Calculated properties

TiTa8(101) surface (I4/mmm) was studied in r2SCAN, where its work function equals 3.79 eV. chalcopyrite magnesium silicon phosphide was studied in diffusion Monte Carlo on cohesion (with LDA's fixed nodes), where its cohesive energy by diffusion Monte Carlo equals 3.78 eV per atom.